Calculated properties

Compound  Space group  Case  Functional  Result
Ca$_4$AgCuN$_2$(110) surface  Amm2, #38  7.1 Å thick film  r²SCAN  mean nearest-neighbour (NN) spacing 2.303 angstrom; slab thickness between the outermost nuclei 5.674 angstrom; minimum interatomic distance 1.773 angstrom
AgS$_2$(001) surface  Pa-3, #205  12.2 Å thick film  r²SCAN  mean nearest-neighbour (NN) spacing 2.212 angstrom; slab thickness between the outermost nuclei 10.47 angstrom; minimum interatomic distance 2.005 angstrom
Ag$_2$In(001) surface  I4$_1$/amd, #141  12.6 Å thick film  r²SCAN  mean nearest-neighbour (NN) spacing 2.917 angstrom; slab thickness between the outermost nuclei 10.77 angstrom; minimum interatomic distance 2.878 angstrom
AgCuSb(100) surface  I4/mmm, #139  8.3 Å thick film  r²SCAN  mean nearest-neighbour (NN) spacing 2.625 angstrom; slab thickness between the outermost nuclei 6.537 angstrom; minimum interatomic distance 2.574 angstrom
TaNb8  -  (100) film, about 10 Å thick, with Hf for the outermost Nb  PBEsol  mean nearest-neighbour (NN) spacing 2.823 angstrom; geometric thickness (center to center of the outermost atoms) 8.250 angstrom; d$_{NN}$ between a substituted site and the rest of the film 2.843 angstrom
CoAg$_2$Cu$_3$(10-10) surface  P-3m1, #164  9.2 Å thick film  r²SCAN  mean nearest-neighbour (NN) spacing 2.514 angstrom; slab thickness between the outermost nuclei 8.802 angstrom; minimum interatomic distance 2.357 angstrom
AuAg$_4$(110) surface  I4/mmm, #139  6.1 Å thick film  r²SCAN  mean nearest-neighbour (NN) spacing 2.860 angstrom; slab thickness between the outermost nuclei 4.073 angstrom; minimum interatomic distance 2.847 angstrom
V5Al4  I4/mmm  (110) surface, 6.1 Å film  r²SCAN  mean nearest-neighbour (NN) spacing 2.572 angstrom; slab thickness between the outermost nuclei 4.007 angstrom; minimum interatomic distance 2.501 angstrom
TiSe2  Fd-3m  (001) surface, 10.0 Å film  r²SCAN  mean nearest-neighbour (NN) spacing 2.465 angstrom; slab thickness between the outermost nuclei 8.075 angstrom; minimum interatomic distance 2.408 angstrom
Y$_4$N$_2$Te$_3$(010) surface  C2/m, #12  4.0 Å thick film  r²SCAN  mean nearest-neighbour (NN) spacing 2.405 angstrom; slab thickness between the outermost nuclei 4.009 angstrom; minimum interatomic distance 2.110 angstrom
CrTe2I  C2/m  sheet, 2 layers  r2SCAN+D3(BJ)  mean nearest-neighbour (NN) spacing 2.743 angstrom; geometric thickness (center to center of the outermost atoms) 12.17 angstrom; avg. interlayer spacing 6.730 angstrom
NiS$_2$  -  slab cut parallel to the (100) plane, thickness ≈ 9 Å, O substituted for the outermost S  PBEsol  mean nearest-neighbour (NN) spacing 1.945 angstrom; geometric thickness (center to center of the outermost atoms) 7.445 angstrom; d$_{NN}$ between a substituted site and the rest of the film 1.526 angstrom
Cs$_2$TlAs(010) surface  P2$_1$/m, #11  9.9 Å thick film  HSE06  mean nearest-neighbour (NN) spacing 3.165 angstrom; slab thickness between the outermost nuclei 8.353 angstrom; minimum interatomic distance 2.728 angstrom
MgScZr  -  slab cut parallel to the (100) plane, thickness ≈ 8 Å, Cd substituted for the outermost Mg  PBEsol  mean nearest-neighbour (NN) spacing 3.018 angstrom; geometric thickness (center to center of the outermost atoms) 6.368 angstrom; d$_{NN}$ between a substituted site and the rest of the film 3.081 angstrom
Hf$_6$N$_5$(110) surface  C2/m, #12  13.7 Å thick film  r²SCAN  mean nearest-neighbour (NN) spacing 2.173 angstrom; slab thickness between the outermost nuclei 12.73 angstrom; minimum interatomic distance 2.076 angstrom
CaIrCoSi$_2$(100) surface  I-4m2, #119  4.0 Å thick film  PBEsol  mean nearest-neighbour (NN) spacing 2.402 angstrom; slab thickness between the outermost nuclei 2.420 angstrom; minimum interatomic distance 2.266 angstrom
Al$_2$GaB$_3$N$_6$(10-10) surface  P31m, #157  4.3 Å thick film  r²SCAN  mean nearest-neighbour (NN) spacing 1.575 angstrom; slab thickness between the outermost nuclei 3.139 angstrom; minimum interatomic distance 1.423 angstrom
θ-Al$_2$Cu(101) surface  I4/mcm, #140  7.5 Å thick film  r²SCAN  mean nearest-neighbour (NN) spacing 2.478 angstrom; slab thickness between the outermost nuclei 6.163 angstrom; minimum interatomic distance 2.419 angstrom
YNi$_2$SiP(100) surface  I4mm, #107  7.7 Å thick film  r²SCAN  mean nearest-neighbour (NN) spacing 2.354 angstrom; slab thickness between the outermost nuclei 6.136 angstrom; minimum interatomic distance 2.175 angstrom
InGa$_5$N$_6$(100) surface  C2, #5  4.9 Å thick film  HSE06  mean nearest-neighbour (NN) spacing 1.882 angstrom; slab thickness between the outermost nuclei 3.501 angstrom; minimum interatomic distance 1.839 angstrom
Ru$_2$RhPt(110) surface  P4mm, #99  5.7 Å thick film  r²SCAN  mean nearest-neighbour (NN) spacing 2.602 angstrom; slab thickness between the outermost nuclei 3.783 angstrom; minimum interatomic distance 2.523 angstrom
AgCu$_6$(11-20) surface  R-3, #148  6.8 Å thick film  r²SCAN  mean nearest-neighbour (NN) spacing 2.441 angstrom; slab thickness between the outermost nuclei 5.915 angstrom; minimum interatomic distance 2.365 angstrom
BeCN$_2$(100) surface  I-4m2, #119  5.9 Å thick film  HSE06  mean nearest-neighbour (NN) spacing 1.318 angstrom; slab thickness between the outermost nuclei 4.914 angstrom; minimum interatomic distance 1.172 angstrom
Pd7ZnSb2As2  I4/mmm  (001) surface, 14.9 Å film  PBEsol  mean nearest-neighbour (NN) spacing 2.526 angstrom; slab thickness between the outermost nuclei 12.77 angstrom; minimum interatomic distance 2.399 angstrom